First-principles data

a free-standing (101) film of 6 cation layers cut from tetragonal (P42/nmc) Hf0.5Zr0.5O2, indexed on a 3.6 × 3.6 × 5.2 Å cell, Hf and Zr in alternate planes, bare, doped with 1 Zn for Hf and 1 O vacancy per 45 Å² cell, dopants in the second cation layer by one-shot HSE06 on r2SCAN+rVV10 orbitals and geometries (remark: not checked against measurements; the doped film is only metastable) -> E_sol relative to wurtzite ZnO (taken up) and monoclinic HfO2 (given off) 0.290 eV per Zn
a free-standing (110) film of 6 cation layers cut from rutile (P42/mnm) SnO2, 2×1 cell, bare, doped with 1 Zn for Sn and 1 O vacancy per 43 Å² cell, dopants in the second cation layer by PBEsol on r2SCAN+rVV10 geometries (remark: not checked against measurements) -> solution energy (taking up wurtzite ZnO and giving off rutile SnO2) 2.040 eV per Zn, ΔE_vac(doped) − ΔE_vac(undoped) with ΔE_vac taken as dopant-side face minus far face -0.04 eV